Compound	Space group	System	Theory	Result
Hf₃S₃Se₂Te	Cm	-	LDA	density of states N(E) averaged over approximately EF ± 0.2 eV 0.098 states/eV per atom
Tb2Mo3Si4	P21/c	(010) surface, 3.4 Å film	PBEsol	density of states N(E) averaged over approximately EF ± 0.2 eV 2.101 states/eV per atom; spin polarization near EF -68.94 %; largest local spin magnetic moment μ_spin 5.778 μ_B
barium copper selenide BaCuSe₂	-	slab model of the (001) surface, about 9 Å thick (on the ordered crystal's own axes), with Te for the outermost Se	TM	density of states N(E) averaged over approximately EF ± 0.2 eV 0.431 states/eV per atom
CoNiInSb	P21	(100) surface, 4.9 Å film	HSE06	density of states N(E) averaged over approximately EF ± 0.2 eV 0.337 states/eV per atom; spin polarization near EF 1.55 %; largest local spin magnetic moment μ_spin 1.940 μ_B